Relaxed structures from a DFT study of these cases:
- C on O's site with added H near the interface of amorphous HfO2 on amorphous InGaZnO4
- C on O's site near the interface of amorphous HfO2 on amorphous InGaZnO4

They can include metastable forms and reference structures, such as a clean host or a free molecule. Learned potentials proposed many of the starting structures, and made any amorphous part.

A periodic cell (CGa20Hf40In20O159Zn20), relaxed in r2SCAN:
260
Lattice="11 0 0 0 11 0 0 0 26.3517" pbc="T T T"
O 7.89 1.033 0.071
O 6.059 8.346 0.069
In 1.81 9.338 0.056
O 5.147 0.046 0.426
O 4.472 5.587 0.384
Ga 0.889 4.294 0.62
O 3.42 8.155 0.552
In 9.571 2.088 0.897
O 10.437 5.653 0.926
Zn 5.221 1.972 0.992
O 0.238 8.122 1.149
O 7.563 9.753 1.546
Zn 6.978 7.527 1.601
O 7.194 5.409 1.704
O 1.902 5.314 1.805
In 9.647 9.476 1.824
In 4.679 9.577 1.833
O 1.588 10.386 1.859
O 0.62 2.918 1.961
Zn 7.268 0.573 2.081
In 3.676 6.571 2.057
O 3.666 2.262 2.203
Ga 8.984 5.432 2.262
Ga 0.607 6.637 2.326
O 8.798 7.457 2.339
In 1.778 1.317 2.431
O 6.617 2.362 2.396
O 9.468 0.549 2.53
O 9.175 3.543 2.614
O 5.345 7.74 2.748
Zn 3.033 3.932 2.867
Zn 6.178 4.162 2.91
C 2.844 10.286 2.893
O 1.985 7.417 3.222
O 5.767 10.842 3.428
O 4.573 5.023 3.517
O 10.434 5.848 3.59
Zn 4.101 0.838 3.693
In 0.096 3.755 3.888
Ga 1.712 9.08 3.884
O 10.632 9.197 3.87
Zn 8.139 2.544 4.005
O 0.881 1.362 4.36
O 2.031 4.12 4.525
O 7.692 5.964 4.534
In 9.177 7.535 4.513
In 10.159 0.207 4.572
In 5.795 7.149 4.694
Ga 6.803 10.374 4.837
O 7.333 8.652 4.934
O 6.659 3.312 5.048
O 8.171 0.706 5.168
O 3.698 6.953 5.159
O 9.79 3.115 5.319
O 3.693 1.669 5.398
In 3.627 4.915 5.588
O 1.988 9.339 5.711
Ga 7.28 4.809 5.91
In 1.936 0.714 6.135
Zn 5.346 2.198 6.077
O 5.998 0.123 6.34
O 5.671 5.645 6.338
O 9.943 7.529 6.478
Ga 3.071 8.021 6.473
O 10.916 10.763 6.497
O 4.809 8.565 6.896
Zn 0.38 8.802 6.905
Ga 10.485 3.173 7.01
Ga 7.683 1.009 7.083
O 8.306 4.933 7.442
Ga 4.868 10.266 7.538
O 0.883 2.011 7.624
O 3.251 4.532 7.597
O 0.016 4.832 7.583
O 6.406 2.292 7.707
Ga 9.699 6.17 7.664
Zn 5.651 6.99 7.739
O 1.846 7.465 7.698
O 3.116 10.83 7.744
O 9.105 2.183 7.813
O 8.432 10.602 8.024
Zn 1.695 5.599 8.206
In 10.343 0.453 8.449
O 7.271 7.292 8.722
O 0.549 9.622 8.867
In 7.739 3.509 8.954
O 5.756 10.512 9.1
Zn 1.952 2.351 9.175
O 4.522 6.497 9.246
Ga 4.183 4.586 9.276
In 7.543 9.24 9.278
Ga 2.345 10.062 9.279
O 10.214 6.775 9.38
Zn 5.454 1.477 9.479
O 3.877 2.729 9.565
O 6.058 4.512 10.031
O 3.629 8.976 9.996
Ga 10.871 8.419 10.125
O 2.423 5.434 10.154
O 2.099 0.537 10.294
O 7.142 2.002 10.305
O 10.058 0.989 10.421
Ga 3.151 7.202 10.512
O 8.996 4.023 10.591
In 6.318 6.63 10.573
O 9.239 9.123 10.636
Ga 9.604 5.745 10.804
O 1.289 2.832 10.96
O 1.391 7.959 11.073
O 6.452 8.802 11.086
Ga 4.907 9.905 11.106
O 5.02 0.732 11.342
In 8.286 0.678 11.375
Zn 0.61 0.632 11.574
In 3.339 1.884 11.583
O 8.159 6.482 11.649
Zn 6.744 3.356 11.738
Ga 1.693 4.469 11.675
O 10.984 5.272 11.913
O 4.528 6.781 11.877
O 3.464 3.938 12.194
In 9.873 3.254 12.425
O 0.237 9.952 12.543
In 8.559 8.486 12.58
O 4.206 9.444 12.77
O 7.928 2.195 12.895
Ga 4.449 5.264 12.885
Ga 1.047 8.341 12.962
O 7.975 10.524 13.02
O 6.175 4.566 13.143
O 10.749 1.564 13.193
O 2.588 1.014 13.31
O 1.996 6.693 13.426
O 10.37 7.517 13.373
Zn 5.496 8.279 13.464
O 1.123 3.929 13.591
Zn 7.75 5.823 13.732
O 7.191 7.654 13.864
O 9.366 4.617 13.977
Zn 10.289 10.723 13.97
Hf 0.194 5.749 14.131
Zn 3.266 10.341 14.143
Hf 1.404 2.136 14.462
Hf 7.4 0.97 14.608
O 4.249 5.531 14.717
O 1.837 8.867 14.715
O 5.635 2.258 15.03
Hf 2.979 7.144 15.246
O 4.692 8.233 15.298
Hf 5.66 4.236 15.376
O 8.954 10.873 15.366
O 0.654 0.317 15.502
O 8.406 2.352 15.718
O 7.328 5.213 15.689
O 6.075 10.83 15.706
O 2.862 2.628 15.825
O 1.629 5.673 15.803
O 0.056 2.784 15.918
O 10.176 6.021 15.915
O 3.328 10.749 16.04
Hf 9.189 4.255 16.182
Hf 4.52 1.265 16.501
Hf 9.977 1.147 16.562
Hf 5.849 9.028 16.746
Hf 1.305 9.742 16.701
O 7.531 8.045 16.904
O 2.404 7.858 17.114
O 10.81 8.26 17.109
O 5.359 4.241 17.301
Hf 0.602 6.412 17.433
Hf 1.771 3.344 17.473
O 10.897 4.335 17.627
O 10.487 10.599 17.809
O 8.315 4.593 17.948
O 5.099 7.386 17.865
O 5.86 1.449 18.004
Hf 6.768 6.096 18.101
Hf 9.051 8.743 18.123
O 3.471 2.255 18.238
O 9.333 1.974 18.293
O 2.259 10.257 18.33
O 2.131 5.136 18.521
O 5.113 9.9 18.493
O 7.973 10.396 18.543
O 1.026 1.979 18.659
Hf 3.551 8.484 18.972
Hf 5.233 3.192 19.114
O 8.132 7.161 19.166
Hf 9.848 3.775 19.284
O 10.604 6.11 19.297
Hf 9.683 0.418 19.634
O 5.858 5.269 19.649
Hf 6.327 0.23 19.721
Hf 2.559 0.824 19.668
O 1.672 7.753 19.657
O 9.995 8.894 19.959
O 6.851 2.467 20.137
O 4.567 1.248 20.332
Hf 1.416 5.751 20.349
O 8.654 4.763 20.521
O 0.521 0.142 20.59
O 4.28 7.572 20.609
O 2.995 9.893 20.588
O 4.165 3.809 20.732
O 0.447 4.026 20.695
O 9.69 2.208 20.753
O 8.127 0.155 20.911
Hf 9.284 6.675 20.882
Hf 0.811 9.097 21.029
O 2.278 1.97 21.375
O 6.009 9.888 21.4
Hf 4.728 5.69 21.539
Hf 7.583 3.48 21.705
O 0.191 6.988 21.733
O 7.928 7.808 21.828
Hf 0.388 2.249 21.865
O 2.587 5.901 21.951
O 6.571 5.162 22.229
Hf 4.211 9.172 22.198
Hf 4.157 2.32 22.258
Hf 7.916 9.755 22.377
O 2.106 8.638 22.587
O 10.085 9.516 22.552
O 4.061 0.194 22.756
O 9.012 5.627 22.842
O 6.195 2.388 22.854
O 5.131 7.326 23.023
O 4.213 4.271 23.145
O 8.755 2.855 23.242
O 0.542 0.812 23.419
Hf 1.558 6.901 23.423
O 0.448 3.393 23.5
Hf 7.301 6.685 23.524
O 8.544 0.098 23.996
O 7.271 8.733 24.093
O 3.329 2.134 24.228
Hf 9.717 4.391 24.32
O 4.056 9.213 24.421
Hf 10.394 10.395 24.355
O 6.177 0.277 24.544
Hf 7.336 1.98 24.57
O 0.148 5.968 24.634
O 2.995 6.268 24.664
Hf 4.16 0.216 24.754
O 5.957 5.801 24.829
O 0.593 8.567 24.829
Hf 1.244 1.965 24.989
Hf 4.012 4.264 25.107
O 8.548 6.373 25.233
Hf 4.638 7.366 25.229
O 8.225 3.63 25.566
O 2.341 0.246 25.692
O 5.588 3.008 25.714
Hf 10.191 7.269 25.849
Hf 7.239 9.98 25.782
O 10.732 3.284 25.893
O 9.288 9.229 25.918
O 10.833 0.718 25.972
O 2.273 3.597 25.951
Zn 6.796 4.786 26.263

A periodic cell (CGa20Hf40In20O159Zn20, charge +4), relaxed in r2SCAN:
260
Lattice="11 0 0 0 11 0 0 0 26.3517" pbc="T T T"
O 5.962 8.41 0.04
O 7.777 1.148 0.127
In 1.881 9.354 0.06
O 5.109 0.103 0.451
Ga 0.881 4.406 0.634
O 3.375 7.941 0.69
In 9.576 2.156 0.832
O 10.335 5.83 0.878
Zn 5.269 2.009 1.059
O 0.195 8.331 1.109
O 4.329 5.095 1.517
In 4.67 9.453 1.533
O 7.232 5.56 1.602
Zn 6.955 7.656 1.624
O 7.387 9.812 1.602
O 1.7 5.511 1.841
In 9.515 9.56 1.842
In 2.01 1.13 1.947
O 0.774 2.859 1.918
O 2.488 10.068 2.087
Zn 7.4 0.604 2.151
Ga 8.981 5.559 2.242
O 3.761 2.12 2.346
Ga 0.491 6.856 2.293
O 9.455 0.667 2.438
O 8.775 7.557 2.352
O 9.206 3.656 2.478
In 3.45 6.755 2.488
Zn 3.15 3.965 2.612
Zn 5.888 4.752 2.609
O 6.4 2.052 2.811
O 5.351 7.87 2.831
O 1.749 7.704 3.325
O 10.403 5.904 3.563
C 4.972 10.522 3.641
Zn 7.967 2.888 3.679
In 0.256 3.916 3.728
Ga 1.455 9.506 3.667
O 10.492 9.353 3.784
O 1.308 0.515 3.936
Zn 4.782 2.208 4.115
O 4.991 4.136 4.109
O 2.192 4.219 4.297
In 10.249 0.521 4.494
O 7.681 5.975 4.488
In 9.252 7.548 4.523
O 4.612 10.378 4.695
O 3.817 6.807 4.756
In 5.935 7.336 4.847
O 10.423 2.656 5.117
O 7.526 8.674 5.057
O 8.328 0.593 5.25
O 7.304 3.16 5.395
O 2.204 9.43 5.394
In 3.713 4.839 5.581
O 3.73 1.851 5.726
Ga 7.283 4.896 5.955
Ga 3.108 7.968 6.033
In 2.057 0.577 6.066
Ga 7.76 10.072 6.153
O 5.699 5.743 6.35
O 10.044 7.451 6.441
O 0.047 10.681 6.354
O 6.24 0.092 6.517
Ga 7.4 1.716 6.551
O 4.847 8.453 6.689
Zn 0.49 8.727 6.814
Ga 10.567 3.036 6.926
O 1.947 7.305 7.257
Zn 4.272 2.596 7.404
O 0.115 4.72 7.418
O 8.369 4.932 7.462
Ga 4.973 10.16 7.486
O 0.904 1.865 7.584
O 9.031 2.132 7.629
O 3.39 4.425 7.579
Ga 9.828 6.072 7.615
O 3.223 10.719 7.703
O 6.213 2.488 7.82
O 8.621 9.981 7.781
Zn 5.492 6.923 7.867
Zn 1.799 5.534 8.094
In 10.238 0.3 8.229
O 7.152 7.166 8.8
O 0.633 9.47 8.755
In 7.756 3.495 8.988
O 5.823 10.304 9.107
Zn 1.785 2.181 9.214
Ga 2.397 9.975 9.224
O 10.282 6.691 9.337
O 3.836 2.595 9.394
O 4.477 6.353 9.384
In 7.608 9.07 9.354
Zn 5.646 1.282 9.469
Ga 4.13 4.483 9.661
O 3.656 8.875 9.971
O 2.3 5.399 10.096
Ga 10.914 8.353 10.071
O 10.087 0.797 10.222
O 6.061 4.399 10.207
O 2.111 0.419 10.273
O 7.269 1.901 10.287
O 9.102 3.959 10.523
Ga 3.127 7.152 10.597
In 6.322 6.543 10.676
O 9.298 9.017 10.665
Ga 9.638 5.699 10.777
O 1.338 2.719 10.985
O 1.394 7.92 11.094
Ga 4.939 9.814 11.082
O 6.496 8.726 11.177
O 5.046 0.668 11.261
In 8.406 0.602 11.377
Zn 0.573 0.538 11.501
In 3.341 1.762 11.524
Ga 1.663 4.396 11.64
O 8.202 6.395 11.674
Zn 6.681 3.229 11.775
O 3.619 3.958 11.801
O 10.97 5.192 11.941
O 4.506 6.739 11.956
In 9.785 3.242 12.448
In 8.59 8.412 12.619
O 0.258 9.937 12.578
O 4.216 9.417 12.75
O 7.905 2.133 12.892
Ga 4.438 5.173 12.898
Ga 1.042 8.316 12.983
O 10.753 1.556 13.114
O 8.121 10.487 13.05
O 6.165 4.497 13.202
O 2.668 1.013 13.321
O 1.998 6.665 13.443
O 10.395 7.46 13.405
Zn 5.489 8.218 13.443
O 1.314 3.923 13.542
Zn 7.751 5.777 13.754
O 7.189 7.603 13.877
O 9.382 4.575 14.012
Zn 10.25 10.718 13.961
Hf 0.216 5.694 14.134
Zn 3.273 10.296 14.128
Hf 1.418 2.106 14.418
Hf 7.42 0.944 14.642
O 4.183 5.412 14.713
O 1.838 8.827 14.732
O 5.646 2.233 15.069
Hf 2.973 7.084 15.253
O 4.694 8.15 15.289
Hf 5.663 4.207 15.395
O 8.963 10.874 15.422
O 0.657 0.311 15.491
O 8.425 2.35 15.717
O 7.326 5.2 15.717
O 6.073 10.798 15.706
O 2.859 2.575 15.813
O 1.625 5.605 15.839
O 0.084 2.817 15.876
O 10.18 5.998 15.919
O 3.334 10.685 16.031
Hf 9.172 4.253 16.211
Hf 4.491 1.224 16.484
Hf 10.012 1.166 16.572
Hf 5.823 9.002 16.719
Hf 1.283 9.712 16.665
O 7.497 8.003 16.928
O 2.379 7.818 17.12
O 10.787 8.245 17.124
O 5.365 4.307 17.34
Hf 1.742 3.347 17.422
Hf 0.573 6.393 17.434
O 10.855 4.311 17.665
O 10.451 10.585 17.819
O 5.059 7.372 17.884
O 5.831 1.466 18.004
O 8.286 4.61 17.999
Hf 6.739 6.096 18.107
Hf 9.022 8.739 18.116
O 3.445 2.268 18.227
O 9.303 1.988 18.285
O 2.238 10.221 18.308
O 2.091 5.125 18.549
O 5.074 9.897 18.47
O 7.937 10.381 18.549
O 1.002 1.917 18.552
Hf 3.522 8.461 18.921
Hf 5.192 3.203 19.087
O 8.087 7.177 19.199
Hf 9.78 3.792 19.317
O 10.567 6.104 19.335
Hf 9.639 0.428 19.605
Hf 2.505 0.83 19.585
Hf 6.29 0.236 19.673
O 5.859 5.265 19.726
O 1.657 7.744 19.676
O 9.959 8.844 19.992
O 6.801 2.525 20.148
O 4.52 1.25 20.34
Hf 1.356 5.728 20.348
O 0.479 0.136 20.584
O 8.643 4.812 20.622
O 4.262 7.586 20.623
O 2.942 9.903 20.563
O 9.691 2.182 20.726
O 4.101 3.829 20.716
O 0.422 3.996 20.717
O 8.067 0.195 20.889
Hf 9.235 6.769 20.89
Hf 0.802 9.091 20.993
O 2.231 1.948 21.324
O 5.942 9.939 21.378
Hf 4.627 5.688 21.471
Hf 7.401 3.625 21.693
Hf 0.351 2.204 21.831
O 0.149 7.029 21.769
O 7.833 7.882 21.876
O 2.533 5.928 21.978
Hf 4.145 9.262 22.09
Hf 4.07 2.292 22.206
O 6.402 5.303 22.371
Hf 7.856 9.863 22.382
O 2.077 8.667 22.606
O 9.958 9.595 22.595
O 3.986 0.176 22.854
O 6.083 2.444 22.866
O 8.886 5.775 22.926
O 4.096 4.255 23.125
O 8.629 2.955 23.154
O 4.987 7.561 23.173
Hf 1.506 6.938 23.413
O 0.567 0.831 23.471
O 0.353 3.409 23.478
Hf 7.203 6.853 23.528
O 8.45 0.219 24.044
O 7.181 8.868 24.109
O 3.184 2.167 24.205
Hf 9.691 4.416 24.214
Hf 10.336 10.466 24.362
O 6.052 0.33 24.547
Hf 7.244 2.039 24.531
O 0.011 6.087 24.588
O 2.918 6.279 24.793
Hf 4.064 0.383 24.862
O 0.533 8.696 24.866
O 3.598 9.404 24.875
Hf 1.161 2.107 25.003
Hf 4.008 4.262 25.04
O 5.584 5.795 25.127
Hf 4.454 7.53 25.182
O 8.324 6.577 25.311
O 8.196 3.681 25.493
O 5.474 2.924 25.703
Hf 10.091 7.384 25.833
Hf 7.171 10.105 25.779
O 10.76 0.835 25.949
O 10.699 3.454 25.903
O 2.262 3.705 25.961
O 9.185 9.353 25.956
O 2.304 0.567 26.142
Zn 7.059 5.071 26.105

A periodic cell (CGa20Hf40In20O159Zn20, charge +3, net moment 1 μB), relaxed in r2SCAN:
260
Lattice="11 0 0 0 11 0 0 0 26.3517" pbc="T T T"
O 7.923 1.14 0.117
O 5.99 8.362 0.074
In 1.737 9.297 0.139
O 0.128 0.861 0.292
O 4.448 5.568 0.404
O 5.017 0.05 0.495
O 3.332 8.025 0.526
Ga 0.814 4.36 0.681
Zn 4.982 1.988 0.878
In 9.584 2.187 1.033
O 10.38 5.713 0.99
O 0.128 8.263 1.213
Zn 6.867 7.379 1.521
In 4.612 9.372 1.54
O 7.134 5.341 1.726
O 7.311 9.904 1.651
In 1.603 1.069 1.885
O 1.803 5.4 1.901
In 9.404 9.547 1.873
Zn 7.255 0.771 1.981
O 3.408 2.123 2.091
O 0.654 2.999 2.1
O 2.366 10.117 2.058
In 3.647 6.448 2.156
Ga 8.913 5.529 2.299
O 8.662 7.5 2.288
Ga 0.594 6.806 2.377
O 6.149 2.207 2.558
O 9.282 0.688 2.66
O 9.081 3.63 2.725
O 5.288 7.707 2.707
Zn 2.763 3.785 2.852
Zn 6.228 4.156 3.017
O 1.959 7.677 3.195
O 4.435 4.73 3.449
Zn 4.52 1.707 3.63
O 10.388 5.99 3.615
Ga 1.527 9.424 3.648
O 10.476 9.295 3.793
In 0.051 3.977 3.883
O 1.239 0.531 3.986
O 4.397 9.855 4.014
C 5.17 10.762 3.963
Zn 8.312 2.551 4.226
O 7.672 6.03 4.508
In 9.16 7.611 4.534
In 10.225 0.347 4.609
O 1.945 4.05 4.606
In 5.79 7.263 4.732
O 3.718 6.828 4.932
O 7.355 8.71 4.911
O 6.739 3.361 5.016
Ga 6.93 10.438 4.978
O 10.172 2.655 5.21
O 8.208 0.751 5.275
O 3.759 1.928 5.386
O 2.115 9.439 5.426
In 3.641 4.815 5.548
Ga 7.263 4.894 5.92
In 2.076 0.635 6.047
Ga 3.058 8.009 6.135
Zn 5.365 2.237 6.27
O 5.652 5.676 6.303
O 6.015 0.152 6.427
O 9.952 7.55 6.463
O 0.018 10.745 6.463
O 4.82 8.501 6.696
Zn 0.444 8.791 6.844
Ga 10.659 3.081 6.984
Ga 7.758 1.025 7.204
O 0.105 4.807 7.382
O 8.379 4.912 7.378
O 1.87 7.438 7.388
Ga 4.907 10.137 7.542
O 1.044 1.937 7.556
O 3.318 4.505 7.571
Ga 9.787 6.135 7.603
O 6.519 2.342 7.733
O 3.17 10.743 7.675
O 9.229 2.188 7.796
Zn 5.591 6.988 7.752
O 8.507 10.573 8.029
Zn 1.774 5.618 8.117
In 10.444 0.393 8.44
O 7.242 7.285 8.686
O 0.622 9.539 8.814
In 7.832 3.534 8.981
O 5.805 10.461 9.075
Zn 2.039 2.287 9.159
Ga 4.217 4.548 9.282
O 4.541 6.452 9.261
O 10.303 6.703 9.324
In 7.603 9.203 9.292
Ga 2.402 10.017 9.253
Zn 5.518 1.425 9.519
O 3.956 2.687 9.541
O 6.12 4.486 10.038
O 3.69 8.927 9.952
O 2.422 5.413 10.093
Ga 10.928 8.363 10.099
O 2.153 0.488 10.26
O 7.223 1.968 10.278
O 10.137 0.919 10.392
Ga 3.183 7.164 10.54
O 9.109 3.989 10.571
In 6.354 6.607 10.573
O 9.301 9.048 10.613
Ga 9.666 5.726 10.789
O 1.359 2.78 10.928
O 1.439 7.937 11.07
O 6.497 8.78 11.092
Ga 4.938 9.861 11.118
O 5.055 0.693 11.342
In 8.374 0.673 11.382
Zn 0.671 0.591 11.58
In 3.375 1.857 11.589
Ga 1.71 4.432 11.633
O 8.206 6.449 11.615
Zn 6.747 3.319 11.738
O 0.031 5.26 11.915
O 4.557 6.754 11.877
O 3.491 3.935 12.14
In 9.888 3.25 12.462
In 8.596 8.446 12.569
O 0.271 9.93 12.559
O 4.213 9.405 12.765
O 7.934 2.177 12.891
Ga 4.464 5.239 12.891
Ga 1.067 8.318 12.972
O 8.08 10.503 13.02
O 10.746 1.53 13.176
O 6.19 4.537 13.153
O 2.595 0.982 13.299
O 2.022 6.673 13.44
O 10.397 7.483 13.373
Zn 5.509 8.244 13.467
O 1.129 3.885 13.582
Zn 7.762 5.798 13.736
O 7.21 7.623 13.839
O 9.375 4.609 13.988
Zn 10.249 10.694 13.953
Hf 0.223 5.721 14.135
Zn 3.266 10.305 14.14
Hf 1.397 2.092 14.46
Hf 7.405 0.961 14.616
O 4.255 5.498 14.72
O 1.847 8.837 14.735
O 5.633 2.239 15.039
Hf 2.993 7.114 15.26
O 4.707 8.205 15.301
Hf 5.672 4.216 15.379
O 8.938 10.859 15.395
O 0.636 0.287 15.515
O 8.407 2.346 15.72
O 7.33 5.209 15.714
O 6.07 10.82 15.712
O 2.852 2.587 15.826
O 1.64 5.643 15.823
O 0.066 2.76 15.932
O 10.189 6.004 15.92
O 3.323 10.713 16.047
Hf 9.184 4.25 16.195
Hf 4.498 1.242 16.494
Hf 9.968 1.129 16.576
Hf 5.843 9.024 16.743
Hf 1.301 9.717 16.695
O 7.523 8.041 16.909
O 2.405 7.838 17.129
O 10.806 8.245 17.135
O 5.354 4.242 17.311
Hf 0.596 6.391 17.437
Hf 1.744 3.315 17.464
O 10.878 4.316 17.64
O 10.451 10.584 17.848
O 5.087 7.38 17.879
O 5.831 1.444 18.018
O 8.306 4.585 17.976
Hf 6.745 6.077 18.098
Hf 9.036 8.739 18.122
O 3.439 2.234 18.243
O 9.313 1.972 18.305
O 2.229 10.243 18.351
O 2.112 5.091 18.541
O 5.087 9.894 18.505
O 7.945 10.383 18.578
O 1 1.968 18.694
Hf 3.545 8.463 18.952
Hf 5.186 3.192 19.106
O 8.11 7.151 19.167
Hf 9.819 3.781 19.296
O 10.592 6.065 19.325
Hf 9.637 0.426 19.645
Hf 6.283 0.236 19.7
Hf 2.506 0.822 19.673
O 5.825 5.255 19.663
O 1.665 7.707 19.654
O 9.975 8.816 19.994
O 6.8 2.466 20.146
O 4.512 1.246 20.354
Hf 1.394 5.698 20.352
O 8.647 4.776 20.572
O 4.254 7.57 20.623
O 2.929 9.862 20.608
O 0.451 0.118 20.655
O 4.1 3.802 20.733
O 9.64 2.209 20.77
O 0.418 3.99 20.765
O 8.076 0.147 20.936
Hf 9.252 6.715 20.87
Hf 0.829 9.05 20.975
O 2.21 1.921 21.444
O 5.931 9.892 21.426
Hf 4.699 5.677 21.525
Hf 7.55 3.476 21.689
O 0.163 6.979 21.747
O 7.854 7.816 21.844
Hf 0.32 2.243 21.905
O 2.553 5.9 21.97
Hf 4.104 2.321 22.245
O 6.536 5.159 22.245
Hf 4.144 9.143 22.188
Hf 7.778 9.754 22.372
O 2.038 8.633 22.627
O 9.973 9.466 22.614
O 3.994 0.192 22.769
O 6.164 2.387 22.879
O 8.975 5.67 22.912
O 5.066 7.319 23.033
O 8.756 2.843 23.225
O 4.166 4.243 23.15
Hf 1.488 6.879 23.41
Hf 7.253 6.691 23.532
O 0.365 0.837 23.633
O 0.449 3.391 23.563
O 8.45 0.102 24.067
O 7.172 8.77 24.124
O 3.233 2.138 24.287
Hf 9.7 4.388 24.301
Hf 10.298 10.293 24.298
O 4.005 9.201 24.447
Hf 7.315 2.026 24.558
Hf 4.08 0.193 24.732
O 6.09 0.35 24.656
O 0.082 5.991 24.701
O 2.936 6.225 24.669
O 5.894 5.791 24.823
O 0.505 8.588 24.891
Hf 1.243 2.017 25.073
Hf 3.941 4.276 25.104
Hf 4.565 7.322 25.187
O 8.437 6.527 25.304
O 8.152 3.714 25.5
O 5.534 3.032 25.731
O 2.306 0.213 25.773
Hf 7.178 10.023 25.775
O 10.67 3.321 25.948
Hf 10.11 7.286 25.913
O 9.206 9.338 26.012
O 2.222 3.635 26.053
Zn 6.687 4.769 26.268
